Calculated properties

| compound | case | functional | remark | log10 of the net rate per site in s⁻¹, ignoring competing reactions (150 °C) | log10 of the net rate per site in s⁻¹, ignoring competing reactions (250 °C) | log10 of the net rate per site in s⁻¹, ignoring competing reactions (350 °C) |
|---|---|---|---|---|---|---|
| clean W(110) | reaction HfCp2Me2 → Hf(C5H5)2Me* + Me* (HfCp2Me2 = bis(cyclopentadienyl)dimethylhafnium) at a full inhibitor layer of aniline (bound by aniline → C6H6N* + ½ H2; 2.7 per nm²), less one molecule per cell,, 1.48 nm² surface unit cell, gas-phase pressure of 10 Pa | transition-state theory on optB88-vdW//r2SCAN+rVV10 | not checked against measurements; a lower path may exist; the product can fall back, so it assumes a further step that takes 1 s; with estimated vibrations | -5.0 | -7.2 | -8.7 |